At the r2SCAN+U level, the magnesium vanadium oxide MgV₃O₇ in Cm, monoclinic shows a ρ of 3.64 g/cm^3 and an energy relative to competing phases of 93 meV/atom. According to r2SCAN, the nickel cobalt iridium sulfide Ni₂CoIr₃S₈ in R3̄m, rhombohedral has a ρ of 7.38 g/cm^3, an energy relative to competing phases of 15 meV/atom, an energy of cohesion of 4.69 eV atom⁻¹ and a DOS(E_F) of 0.49 per eV per atom. According to r2SCAN, BrCl₂CuTl₂ in Cmmm, orthorhombic has a ρ of 6.08 g/cm^3 and an energy relative to competing phases of 81 meV/atom. According to r2SCAN, the barium ruthenium hydride BaRu₂H₆ in Fd3̄m, cubic has a ρ of 6.65 g/cm^3 and an energy of cohesion of 3.50 eV atom⁻¹.